Bi4O4TeS in P4/mmm, 1 + 1 superlattice
functional: PBE+D3
mean density of states in a window of roughly ±0.4 eV centred on E$_F$: 0.050 states/eV per atom